{"formula": "InGaZnO₄ (amorphous, low density, 5.53 g/cm³)", "case": "Ga atom (neighbours O at 1.85, 1.88 and 1.88 Å; H at 1.55 Å; nearest metal Zn at 3.09 Å; 1.55 Å from the defect) at an O vacancy holding one H (charge -1; as H on metal; the missing O was bonded to 1 Ga and 2 Zn; nearest metals Ga at 1.6 Å, Zn at 2.4 Å, Zn at 2.8 Å, Zn at 3.3 Å and Ga at 3.3 Å)", "xc": "HSE06 ΔSCF on r2SCAN geometries", "remark": "not checked against measurements; a learned potential made the glass; metals trap two of the electrons, and in HSE06 such forms are almost never as stable as charge +1; without the cell's charged background, about 0.2 eV higher per unit of positive charge", "core-level Ga 2p binding-energy shift (relative to its element's mean in the defect-free film) [eV]": 0.13}